{"formula": "Sr₂HgPAs", "sg": "Cmc2₁", "xc": "PBEsol", "ρ_calc [g/cm³]": 5.911, "mean nearest-neighbour distance [Å]": 2.807, "unit-cell parameter a [Å]": 4.359, "b lattice parameter [Å]": 16.39, "c lattice constant [Å]": 7.576, "average distance from the Hg site to its 4 nearest neighbors [Å]": 2.733}
{"formula": "HfZrTaTe₆", "sg": "R3", "xc": "r2SCAN+D3(BJ)", "ρ_calc [g/cm³]": 7.680, "mean nearest-neighbour distance [Å]": 2.830, "unit-cell parameter a [Å]": 6.698, "c lattice constant [Å]": 20.30, "average distance from the Te site to its 3 nearest neighbors [Å]": 2.855}
{"formula": "MgTaO₃", "sg": "Cmcm", "xc": "r2SCAN", "ρ_calc [g/cm³]": 5.513, "mean nearest-neighbour distance [Å]": 1.918, "unit-cell parameter a [Å]": 5.811, "b lattice parameter [Å]": 9.948, "c lattice constant [Å]": 5.278, "average distance from the Ta site to the atoms in its nearest-neighbour shell [Å]": 1.790}
{"formula": "ordered Pb₂MgSe₂.₅Te₀.₅", "sg": "P-3m1", "xc": "r2SCAN", "ρ_calc [g/cm³]": 7.060, "mean nearest-neighbour distance [Å]": 2.981, "unit-cell parameter a [Å]": 4.247, "c lattice constant [Å]": 21.08, "average distance from the Mg site to its 6 nearest neighbors [Å]": 2.914}
{"formula": "φ-AgIn₂", "sg": "I4/mcm", "case": "-0.75% uniaxial strain along [001]", "xc": "r2SCAN", "ρ_calc [g/cm³]": 8.344, "mean nearest-neighbour distance [Å]": 2.924, "maximum first-shell bond length around silver [Å]": 2.963, "avg. transverse strain ε_T [%]": 0.255}
{"formula": "Ag₂AuCu₅", "sg": "Imma", "xc": "r2SCAN", "ρ_calc [g/cm³]": 11.03, "mean nearest-neighbour distance [Å]": 2.640, "unit-cell parameter a [Å]": 7.511, "b lattice parameter [Å]": 7.613, "c lattice constant [Å]": 7.696}
{"formula": "In₂Ge₂S₇", "sg": "Fd-3m", "xc": "r2SCAN", "ρ_calc [g/cm³]": 4.415, "mean nearest-neighbour distance [Å]": 2.453, "unit-cell parameter a [Å]": 12.17, "average distance from the S site to the atoms in its nearest-neighbour shell [Å]": 2.447}
{"formula": "Sn3Mo2SSe9", "sg": "P3m1", "xc": "r2SCAN+rVV10", "ρ_calc [g/cm³]": 6.043, "mean nearest-neighbour distance [Å]": 2.627, "unit-cell parameter a [Å]": 3.652, "c lattice constant [Å]": 30.70, "average distance from the Mo site to its 6 nearest neighbors [Å]": 2.595}